forsterite (Mg2SiO4) (Pnma) (temperature: 300) was studied in HSE, where its c-axis κl at T = 300 K obtained by solving the BTE at the HSE06 level equals 12.17 W/mK. In experiments on Mg2SiO4 (Pnma), the thermal conductivity is 3.3 W/(m K) (forsterite, ceramic).
A (132)-oriented surface of orthorhombic Mn5Co6Al (Cmmm) was studied in r²SCAN, where its surface energy equals 2.42 J m-2.
rhombohedral Co10Ge3O16 (R-3m) (temperature: 300) was studied in Boltzmann equation in PET-OMat, on a structure that the potential relaxed and DFT didn't (remark: without scattering by spins), where its BTE-calculated LTC along the b axis at 300 K using a machine-learning force field (MLFF) equals 7.66 W/mK and its lattice thermal conductivity κL in the c direction at 300 K from the phonon BTE with a machine learning interatomic potential equals 8.50 W/mK.
Within G0W0 from r2SCAN, with spin-orbit coupling where it matters, averaged at 300 K, over all directions, hexagonal RaIn2P2 (P63/mmc) is found to have a direction-averaged hole mass from G0W0 of 0.135 m_e.
tetragonal TmCo2Ge2 (I4/mmm) was studied in r²SCAN (remark: 4f moments left out), where its magnetic moment equals 0.00 Bohr magnetons per atom.
Within Boltzmann equation in r2SCAN+rVV10, with Al's mass set to 115, trigonal AlGeTe3 (P-31m) (temperature: 300, mass of: Al, mass: 115.0) is found to have a κl,avg (300 K, BTE, r2SCAN, mass of one element modified) of 2.87 W/mK, a largest eigenvalue of κ_lat (r2SCAN, phonon BTE, T = 300 K, one element's mass altered) of 3.84 W/mK, a lattice thermal conductivity along the least conductive direction at 300 K (BTE, r2SCAN, one element's atomic mass modified) of 0.92 W/mK, a r2SCAN-BTE phonon thermal conductivity anisotropy factor (highest/lowest direction) at 300 K after changing the atomic mass of one element of 4.15, an orientationally averaged lattice thermal conductivity κl at 300 K with monoisotopic elements and mass substitution on one species (Peierls–Boltzmann equation, r2SCAN) of 2.90 W/mK and an average frequency-normalised phonon broadening at 300 K from Boltzmann transport in r2SCAN with a modified mass for one element of 1.85 %.
trigonal Mg3Se2S (P-3m1) (temperature: 300) was studied in HSE, where its lattice thermal conductivity along the most conductive direction at 300 K from the Boltzmann transport equation with HSE06 equals 4.39 W/mK, its direction-averaged LTC in the isotopically pure limit at 300 K (phonon BTE at the HSE06 level) equals 4.41 W/mK, its Γ_4ph/Γ_total of heat-carrying modes (300 K, BTE, HSE06) equals 11.1 %, its Λ50 at 300 K (phonon BTE, HSE06) equals 17.1 nm, its κph(300 K) along a from HSE06 Boltzmann transport calculations equals 4.39 W/mK and its lattice thermal conductivity along the b axis at 300 K from the Boltzmann transport equation with HSE06 equals 4.39 W/mK.
A (011)-oriented surface of orthorhombic AlSnF5 (Immm) was studied in r2SCAN+rVV10, where its surface energy equals 0.10 J m-2.
Within HSE, stannite Cu2CdSiTe4 (I-42m) is found to have a theoretical smallest direct gap of 1.32 eV, a theoretical band gap with SOC of 1.10 eV, a volumetric mass density of 5.72 g/cm3 and an E_hull (compound itself excluded from the hull) of -12 meV atom⁻¹. Measurements on it find a density of 5.86 g/cm³ (stannite, 300 K, X-ray).
rhombohedral In6WO12 (R-3) was studied in an optimally tuned hybrid (PBE-based), where its tuned short-range Hartree–Fock exchange fraction equals 20.7 % and its spread of the Wannier function used for tuning equals 1.21 Å².
A (100)-oriented surface of cubic ZnMnFe4O8 (F-43m) was studied in r2SCAN+U, where its surface energy equals 1.21 J m-2.
orthorhombic Sr2Zn3 (Cmcm) was studied in r²SCAN, where its magnetic moment equals 0.00 Bohr magnetons per atom.
orthorhombic Hf2B3 (Cmcm) was studied in GGA-PBEsol, where its intrinsic resistivity at 300 K equals 17.1 micro-ohm cm.
The (021) surface of LiCaNi2Ge2 (Pmn21) (no spin) was studied in r²SCAN, where its surface energy equals 0.99 J m-2.
The (11-20) surface of Cd2SeS (R3m) was studied in r2SCAN+rVV10, where its VBM depth below vacuum equals 6.08 eV.
monoclinic Ge2SiS6 (C2/c) was studied in Boltzmann equation in r2SCAN+rVV10, where its relative coherence contribution to the lattice thermal conductivity at 300 K (BTE, r2SCAN) equals 11.94 %, its ratio of κL in the most conductive direction to that in the least conductive at 300 K (Boltzmann transport, r²SCAN) equals 1.35, its minimum principal component of κph(300 K) from the BTE at the r²SCAN level equals 1.63 W/mK, its r2SCAN BTE mode-averaged phonon linewidth normalized by frequency at 300 K equals 1.90 % and its κl,avg (300 K, phonon BTE, r2SCAN) equals 1.88 W/mK.
Within r²SCAN, monoclinic CdNpO4 (C2/m) is found to have a volumetric mass density of 9.08 g/cm3, an E_hull (compound itself excluded from the hull) of 82 meV atom⁻¹ and a cohesive energy per atom of 5.19 eV per atom.
Within strained cells' levels (r2SCAN, without spin-orbit coupling), orthorhombic BiInTe (Pnma) is found to have a deformation potential E_def of the valence band of 1.9 eV.
Within rev-vdW-DF2, rhombohedral Sr2CuGa (R3m) is found to have a volumetric mass density of 3.95 g/cm3, an E_hull (compound itself excluded from the hull) of 24 meV atom⁻¹ and a total density of states (TDOS) at EF of 0.81 per eV per atom.
Within strained cells' stresses (r2SCAN+rVV10), orthorhombic Mg2CdSeS2 (Cmc21) is found to have a longitudinal elastic constant supplied to AMSET of 82 GPa.
defect chalcopyrite ZnAl2Se4 was studied in TASK, where its theoretical energy band gap equals 3.99 eV. When ZnAl2Se4 (I-4) is measured, the band gap is 3.68 eV (single crystal, 10 K, direct, from A exciton series limit, E||c, excitonic reflection spectra).
Within r²SCAN, cubic MnNi2As (Fm-3m) is found to have a magnetic moment of 1.10 Bohr magnetons per atom.
The (10-11) surface of Ti2AlN (P63/mmc) was studied in r²SCAN, where its surface energy equals 2.09 J m-2.
Within r²SCAN, orthorhombic IrAsS (Pca21) is found to have a bulk elastic modulus of 182 GPa.